CH3CNHCH* on Ru(0001)
functional: rev-vdW-DF2
shortest bond from adsorbate C to surface Ru: 2.01 Å
C-H bond length within the adsorbate: 1.10 Å
longest C-N bond length within the adsorbate: 1.42 Å
N-H bond length within the adsorbate: 1.03 Å
C-C bond length within the adsorbate: 1.50 Å